Calculations on Si2H6* + Cl* → SiH3SiH2* + HCl* on Si-terminated tetragonal WSi2(112) at a precoverage of 8.0 Cl/nm² (1.24 nm² of surface per periodic cell) with harmonic transition-state theory on r2SCAN+rVV10//rev-vdW-DF2 (remark: the same calculation in rev-vdW-DF2 missed its lab check on clean surfaces' barriers; the surface itself rearranges; the layer rearranges into a lower form than its reference; the layer has a lower arrangement that the search missed; the barrier may be too high, as the path starts above the reactants' lowest state; the layer rearranges into a higher form than its reference, and a lower one may exist; may include a further rebuilding of the surface) yield a log10(kf/s⁻¹) at 200 °C, per site at unit coverages of -11.0, a log10(kf/s⁻¹) at 300 °C, per site at unit coverages of -7.0 and a log10(kf/s⁻¹) at 400 °C, per site at unit coverages of -4.3.

With harmonic transition-state theory on optB88-vdW//rev-vdW-DF2, we obtain for AlH(CH3)2* → AlH(CH3)* + CH3* on Ru-precovered, Al-terminated RuAl(100) (22.3 Ru/nm²) (1.07 nm² of surface per periodic cell) (remark: the same calculation in rev-vdW-DF2 missed its lab check on clean surfaces' barriers; a bond is so stretched that an adsorbate may be little more than its pieces; the program warned about an electronic state; an adsorbed state may be short-lived; it may split as it lands; the layer has a lower arrangement that the search missed; the layer is metastable; further bonds break past the saddle) a 200 °C forward rate constant, log10(k/s⁻¹) of 12.5, a 300 °C forward rate constant, log10(k/s⁻¹) of 12.6 and a 400 °C forward rate constant, log10(k/s⁻¹) of 12.7.

Calculations on the reaction Al(CH3)F* → AlF* + CH3* on Al-terminated Ni2Al3(10-11) with harmonic transition-state theory on rev-vdW-DF2 (remark: this method missed its lab check on barriers; the barrier may be too low, as DFT didn't follow the whole path) yield a 200 °C forward rate constant, log10(k/s⁻¹) of 8.0, a 300 °C forward rate constant, log10(k/s⁻¹) of 8.8, a 400 °C forward rate constant, log10(k/s⁻¹) of 9.4 and a log10(k_rev/s⁻¹) at 300 °C, per site at unit coverages of 6.0.

With harmonic transition-state theory on r2SCAN+rVV10//rev-vdW-DF2, we obtain for the elementary step PH3* → PH2* + H* on the Al/Cu-terminated η2-CuAl(001) surface, with cell axes ordered b < c < a (remark: the same calculation in rev-vdW-DF2 missed its lab check on barriers) a 200 °C forward rate constant, log10(k/s⁻¹) of 6.5, a 300 °C forward rate constant, log10(k/s⁻¹) of 7.5, a 400 °C forward rate constant, log10(k/s⁻¹) of 8.2, a log10(k_rev/s⁻¹) at 300 °C, per site at unit coverages of 1.5 and a log10 of the reactive sticking coefficient at 300 °C of -1.7.

Calculations on the reaction Mo((CH3)3CN)2(N(CH3)2)2* → Mo((CH3)3CN)(N(CH3)2)2* + (CH3)3CN* on Mo(321) precovered with 9.0 NH per nm² (1.67 nm² cell) with harmonic transition-state theory on optB88-vdW//rev-vdW-DF2 (remark: the same calculation in rev-vdW-DF2 missed its lab check on clean surfaces' barriers; the layer rearranges into a higher form than its reference, and a lower one may exist; it may split as it lands; the barrier may be far too high, as the path may not begin at the reactant's lowest pose; the search may have missed a lower arrangement of the layer; DFT didn't follow the whole path; may be too fast, as any rise to the separated fragments isn't counted) yield a 200 °C forward rate constant, log10(k/s⁻¹) of -14.2, a 300 °C forward rate constant, log10(k/s⁻¹) of -9.6 and a 400 °C forward rate constant, log10(k/s⁻¹) of -6.3.

With harmonic transition-state theory on r2SCAN+rVV10//rev-vdW-DF2, we obtain for the reaction Hf(N(CH3)2)2(NH3)(Cp)* → Hf(N(CH3)2)(NH3)(Cp)* + N(CH3)2* on Hf/N-terminated HfN(100) (remark: the same calculation in rev-vdW-DF2 missed its lab check on barriers; the barrier may be too low, as DFT didn't follow the whole path) a 200 °C forward rate constant, log10(k/s⁻¹) of 3.9, a 300 °C forward rate constant, log10(k/s⁻¹) of 5.5, a 400 °C forward rate constant, log10(k/s⁻¹) of 6.6 and a log10(k_rev/s⁻¹) at 300 °C, per site at unit coverages of 3.1.

Calculations on the dissociation of adsorbed CH3CH2I into adsorbed C2H5 and I on the Rh(111) surface precovered with 1.9 MeCp ligands per nm² (1.57 nm² of surface per periodic cell) with harmonic transition-state theory on RPBE//rev-vdW-DF2 (remark: the reactant is unbound in this method, so this means little) yield a 200 °C forward rate constant, log10(k/s⁻¹) of 8.1, a 300 °C forward rate constant, log10(k/s⁻¹) of 9.0 and a 400 °C forward rate constant, log10(k/s⁻¹) of 9.6.

Calculations on the dissociation of adsorbed Ni(CH2CHCH2)2 into adsorbed Ni(CH2CHCH2) and CH2CHCH2 on the Al/Ni-terminated NiAl(110) surface bearing 10.7 H atoms per nm² (0.94 nm² of surface per periodic cell) with harmonic transition-state theory on RPBE//rev-vdW-DF2 (remark: the layer rearranges into a higher form than its reference, and a lower one may exist; may be too fast, as any rise to the separated fragments isn't counted; the reactant is unbound in this method, so this means little) yield a 200 °C forward rate constant, log10(k/s⁻¹) of 13.0, a 300 °C forward rate constant, log10(k/s⁻¹) of 13.1 and a 400 °C forward rate constant, log10(k/s⁻¹) of 13.1.

With harmonic transition-state theory on optB88-vdW//rev-vdW-DF2, we obtain for the reaction AlCpI* → AlI* + (Cp)* on Al/Rh-terminated RhAl(110) (remark: the same calculation in rev-vdW-DF2 missed its lab check on barriers; an adsorbate's ring lies on the surface, and has nearly left its metal) a 200 °C forward rate constant, log10(k/s⁻¹) of 11.0, a 300 °C forward rate constant, log10(k/s⁻¹) of 11.4 and a 400 °C forward rate constant, log10(k/s⁻¹) of 11.7.

With harmonic transition-state theory on optB88-vdW//rev-vdW-DF2, we obtain for the reaction Ni(iPr-amd)2* → Ni(CH3CH(CH3)NC(CH2)NCH(CH3)CH3)(iPr-amd)* + H* on Ni/Si-terminated NiSi(111) precovered with 7.8 Ni per nm² (1.54 nm² cell, iPr-amd: N,N'-diisopropylacetamidinate) (remark: the same calculation in rev-vdW-DF2 missed its lab check on clean surfaces' barriers; the surface itself rearranges; close to its periodic image, so may depend on the cell's size; may be too fast, as any rise to the separated fragments isn't counted) a 200 °C forward rate constant, log10(k/s⁻¹) of 5.9, a 300 °C forward rate constant, log10(k/s⁻¹) of 7.1, a 400 °C forward rate constant, log10(k/s⁻¹) of 8.0 and a log10 of the reactive sticking coefficient at 300 °C of 0.0.

With harmonic transition-state theory on RPBE//rev-vdW-DF2, we obtain for the reaction Co(Me-amd)2* → Co(Me-amd)* + Me-amd* on Si-terminated CoSi2(111) precovered with 6.1 Co per nm² (1.49 nm² cell, Me-amd: N,N'-dimethylacetamidinate) (remark: the barrier may be too high, as the path starts above the reactants' lowest state; DFT didn't follow the whole path; may be too fast, as any rise to the separated fragments isn't counted) a 200 °C forward rate constant, log10(k/s⁻¹) of 6.5, a 300 °C forward rate constant, log10(k/s⁻¹) of 7.8, a 400 °C forward rate constant, log10(k/s⁻¹) of 8.7 and a log10 of the reactive sticking coefficient at 300 °C of -5.9.

With harmonic transition-state theory on RPBE//rev-vdW-DF2, we obtain for the reaction WCp2* + O* → W(Cp)* + cyclo[CH(O)CHCHCHCH]* on W(110) (remark: an adsorbate's ring lies on the surface, and has nearly left its metal; the saddle is only one stage's, and another may be higher; DFT didn't follow the whole path) a log10(kf/s⁻¹) at 200 °C, per site at unit coverages of -12.3, a log10(kf/s⁻¹) at 300 °C, per site at unit coverages of -7.9 and a log10(kf/s⁻¹) at 400 °C, per site at unit coverages of -4.9.

Calculations on the reaction Mo(C6H6)2* → Mo(C6H6)* + C6H6* on Si-terminated tetragonal MoSi2(112) precovered with 3.6 N(CH3)2 per nm² (1.65 nm² cell) with harmonic transition-state theory on rev-vdW-DF2 (remark: this method missed its lab check on clean surfaces' barriers; the barrier may be too high, as the path starts above the reactants' lowest state; only an estimate, as no saddle converged; may be too fast, as any rise to the separated fragments isn't counted) yield a 200 °C forward rate constant, log10(k/s⁻¹) of -11.6, a 300 °C forward rate constant, log10(k/s⁻¹) of -7.3, a 400 °C forward rate constant, log10(k/s⁻¹) of -4.3 and a log10(reaction probability per collision from the gas) at 300 °C, site blocking by the layer ignored of -18.2.

Calculations on the reaction AlH2(Me-amd)* → AlH(Me-amd)* + H* on Al/Cu-terminated θ-CuAl2(101) (Me-amd: N,N'-dimethylacetamidinate) with harmonic transition-state theory on rev-vdW-DF2 (remark: this method missed its lab check on barriers; no saddle, as the path falls straight to the products) yield a 200 °C forward rate constant, log10(k/s⁻¹) of 11.7, a 300 °C forward rate constant, log10(k/s⁻¹) of 12.1, a 400 °C forward rate constant, log10(k/s⁻¹) of 12.4, a log10(k_rev/s⁻¹) at 300 °C, per site at unit coverages of 9.4 and a log10 of the reactive sticking coefficient at 300 °C of 0.0.

With harmonic transition-state theory on optB88-vdW//rev-vdW-DF2, we obtain for CH3CH2I* → CH3CHI* + H* on Ir(111) already carrying 7.8 × 10¹⁴ Cl adatoms/cm² (1.03 nm² of surface per periodic cell) (remark: the same calculation in rev-vdW-DF2 missed its lab check on clean surfaces' barriers; the barrier may be too high, as the path starts above the reactants' lowest state; the layer rearranges into a higher form than its reference, and a lower one may exist; the search may have missed a lower arrangement of the layer) a 200 °C forward rate constant, log10(k/s⁻¹) of -4.1, a 300 °C forward rate constant, log10(k/s⁻¹) of -1.3, a 400 °C forward rate constant, log10(k/s⁻¹) of 0.7, a log10(k_rev/s⁻¹) at 300 °C, per site at unit coverages of 6.0 and a log10(reaction probability per collision from the gas) at 300 °C, site blocking by the layer ignored of -13.9.

With harmonic transition-state theory on r2SCAN+rVV10//rev-vdW-DF2, we obtain for CH3CH(CH3)O(a) → CH3CH(CH2)O(a) + H(a) on Ti5Si3(0001)-Si/Ti (remark: the same calculation in rev-vdW-DF2 missed its lab check on barriers; run without spin, with rev-vdW-DF2's change with spin added; the program warned about an electronic state; further bonds break past the saddle) a 200 °C forward rate constant, log10(k/s⁻¹) of 2.5, a 300 °C forward rate constant, log10(k/s⁻¹) of 4.2, a 400 °C forward rate constant, log10(k/s⁻¹) of 5.4 and a log10(k_rev/s⁻¹) at 300 °C, per site at unit coverages of -1.7.

With harmonic transition-state theory on r2SCAN+rVV10//rev-vdW-DF2, we obtain for the reaction CH3OH* → CH3* + OH* on Ru(10-15) precovered with 1.2 dmbd per nm² (1.69 nm² cell, dmbd: 2,3-dimethylbutadiene) (remark: the same calculation in rev-vdW-DF2 missed its lab check on clean surfaces' barriers) a 200 °C forward rate constant, log10(k/s⁻¹) of -0.1, a 300 °C forward rate constant, log10(k/s⁻¹) of 2.2, a 400 °C forward rate constant, log10(k/s⁻¹) of 3.8, a log10(k_rev/s⁻¹) at 300 °C, per site at unit coverages of -13.1 and a log10(reaction probability per collision from the gas) at 300 °C, site blocking by the layer ignored of -4.6.

With harmonic transition-state theory on r2SCAN+rVV10//rev-vdW-DF2, we obtain for CoCl2(ad) → CoCl(ad) + Cl(ad) on Co/Si-terminated CoSi(100) precovered with 13.7 × 10¹⁴ Si atoms/cm² (1.17 nm² of surface per periodic cell) (remark: the same calculation in rev-vdW-DF2 missed its lab check on clean surfaces' barriers; it may split as it lands; the saddle has no imaginary mode on a rigid slab; the slab's lower magnetic state isn't used) a 200 °C forward rate constant, log10(k/s⁻¹) of 10.5, a 300 °C forward rate constant, log10(k/s⁻¹) of 10.9 and a 400 °C forward rate constant, log10(k/s⁻¹) of 11.1.

With harmonic transition-state theory on rev-vdW-DF2, we obtain for the reaction SiHCl3* → SiHCl2* + Cl* on Si-terminated MnP-type RhSi(011) (axes b < a < c) precovered with 3.8 PF3 per nm² (1.58 nm² of surface per periodic cell) (remark: this method missed its lab check on clean surfaces' barriers; may be too fast, as any rise to the separated fragments isn't counted) a 200 °C forward rate constant, log10(k/s⁻¹) of -2.4, a 300 °C forward rate constant, log10(k/s⁻¹) of 0.1, a 400 °C forward rate constant, log10(k/s⁻¹) of 1.9 and a log10(reaction probability per collision from the gas) at 300 °C, site blocking by the layer ignored of -12.9.

Calculations on the SiH3Cl* → SiH2Cl* + H* step on Si-terminated NbSi2(10-12) at a CH3O precoverage of 7.8 nm⁻² (1.53 nm² of surface per periodic cell) with harmonic transition-state theory on RPBE//rev-vdW-DF2 (remark: the surface itself rearranges; an adsorbed state may be short-lived; it may split as it lands; the layer rearranges into a higher form than its reference, and a lower one may exist; the barrier may be far too high, as the top wasn't joined to the reactant; no saddle, as the path falls straight to the products; the reactant is unbound in this method, so this means little) yield a 200 °C forward rate constant, log10(k/s⁻¹) of -8.6, a 300 °C forward rate constant, log10(k/s⁻¹) of -5.4 and a 400 °C forward rate constant, log10(k/s⁻¹) of -3.1.

With harmonic transition-state theory on rev-vdW-DF2, we obtain for SiF4* ⟶ SiF3* + F* on a 14.8 nm⁻² F-precovered, Si-terminated Mo3Si(110) surface (1.35 nm² of surface per periodic cell) (remark: this method missed its lab check on clean surfaces' barriers; the surface itself rearranges; the layer rearranges into a lower form than its reference; the layer has a lower arrangement that the search missed; the barrier may be too high, as the path starts above the reactants' lowest state; counts from the reactant's rearranged layer; the top may be too high, as its layer is in a higher form than the reactant's; may include a further rebuilding of the surface) a 200 °C forward rate constant, log10(k/s⁻¹) of -16.4, a 300 °C forward rate constant, log10(k/s⁻¹) of -11.7 and a 400 °C forward rate constant, log10(k/s⁻¹) of -8.3.

Calculations on the fragmentation SiF3CH3(a) → CH3(a) + SiF3(a) on (210)-oriented HfSi with silicon termination (axis convention b < c < a) with harmonic transition-state theory on RPBE//rev-vdW-DF2 yield a 200 °C forward rate constant, log10(k/s⁻¹) of -3.3, a 300 °C forward rate constant, log10(k/s⁻¹) of -0.7, a 400 °C forward rate constant, log10(k/s⁻¹) of 1.1, a log10(k_rev/s⁻¹) at 300 °C, per site at unit coverages of 6.0 and a log10 of the reactive sticking coefficient at 300 °C of -17.2.

Calculations on the reaction Al(CH3)(Cp)* → Al(CH3)* + (Cp)* on Al/Co-terminated CoAl(110) with harmonic transition-state theory on optB88-vdW//rev-vdW-DF2 (remark: the same calculation in rev-vdW-DF2 missed its lab check on barriers; an adsorbate's ring lies on the surface, and has nearly left its metal) yield a 200 °C forward rate constant, log10(k/s⁻¹) of 7.9, a 300 °C forward rate constant, log10(k/s⁻¹) of 8.9 and a 400 °C forward rate constant, log10(k/s⁻¹) of 9.6.

Calculations on the reaction SiH2Cl2* → SiHCl2* + H* on Ru/Si-terminated CsCl-type RuSi(110) precovered with 3.1 PF3 per nm² (0.97 nm² cell) with harmonic transition-state theory on RPBE//rev-vdW-DF2 (remark: it may split as it lands) yield a 200 °C forward rate constant, log10(k/s⁻¹) of 11.0, a 300 °C forward rate constant, log10(k/s⁻¹) of 11.4 and a 400 °C forward rate constant, log10(k/s⁻¹) of 11.7.

Calculations on C2H2* → CHC* + H* on Al-precovered Al/Ir-terminated IrAl(110) (15.6 Al/nm²) (1.02 nm² of surface per periodic cell) with harmonic transition-state theory on RPBE//rev-vdW-DF2 yield a 200 °C forward rate constant, log10(k/s⁻¹) of -4.4, a 300 °C forward rate constant, log10(k/s⁻¹) of -1.3, a 400 °C forward rate constant, log10(k/s⁻¹) of 0.9, a log10(k_rev/s⁻¹) at 300 °C, per site at unit coverages of 6.2 and a log10 of the reactive sticking coefficient at 300 °C of -6.4.

With harmonic transition-state theory on optB88-vdW//rev-vdW-DF2, we obtain for the reaction Ti(N(CH3)2)4* → Ti(CH3NCH2)(N(CH3)2)3* + H* on Si-terminated C54-TiSi2(111) precovered with 7.7 CH3 per nm² (1.82 nm² of surface per periodic cell) (remark: the same calculation in rev-vdW-DF2 missed its lab check on clean surfaces' barriers; the surface itself rearranges; may be too fast, as any rise to the separated fragments isn't counted) a 200 °C forward rate constant, log10(k/s⁻¹) of -5.6, a 300 °C forward rate constant, log10(k/s⁻¹) of -2.6, a 400 °C forward rate constant, log10(k/s⁻¹) of -0.4 and a log10(reaction probability per collision from the gas) at 300 °C, site blocking by the layer ignored of -14.5.